Calculated properties

When the iridium silicide IrSi<sub>2</sub> [Fm-3m] is calculated with r2SCAN meta-GGA, the DOS within ~0.2 eV of E<sub>F</sub> is 0.297 states/eV per atom, the mean carrier speed at the Fermi energy is 9.081 10⁵ m/s, the G<sub>Hill</sub> is 25.18 GPa, the Young's modulus (Voigt–Reuss–Hill average) is 72.50 GPa, the C<sub>11</sub> is 217.7 GPa and the C<sub>12</sub> is 190.5 GPa.
We ran r2SCAN meta-GGA on the palladium germanide Pd<sub>7</sub>Ge [Fm-3m] and found that its DOS within ~0.2 eV of E<sub>F</sub> is 1.238 states/eV per atom, its G<sub>Hill</sub> is 40.33 GPa, its Young's modulus (Voigt–Reuss–Hill average) is 112.7 GPa, its C<sub>11</sub> is 212.1 GPa, its C<sub>12</sub> is 169.8 GPa and its C<sub>44</sub> is 62.02 GPa.
When the lanthanum chromium carbide LaCrC<sub>2</sub> [Amm2] is calculated with DFT (PBEsol), the DOS within ~0.2 eV of E<sub>F</sub> is 0.385 states/eV per atom, the mean carrier speed at the Fermi energy is 2.354 10⁵ m/s, the DOS spin polarization near E<sub>F</sub> is 5.66 %, the G<sub>Hill</sub> is 72.07 GPa, the Young's modulus (Voigt–Reuss–Hill average) is 185.0 GPa and the maximum spin magnetic moment on a single atom is 1.436 Bohr magnetons.
We ran DFT-LDA on the lanthanum manganese iron oxide La<sub>2</sub>MnFeO<sub>6</sub> [R-3] and found that its DOS within ~0.2 eV of E<sub>F</sub> is 1.147 states/eV per atom, its DOS spin polarization near E<sub>F</sub> is 11.37 % and its maximum spin magnetic moment on a single atom is 0.075 Bohr magnetons.